DFT results

1. Ba2Y2Si2O9 (space group P21/c): r²SCAN magnetic moment 0.00 μ_B/atom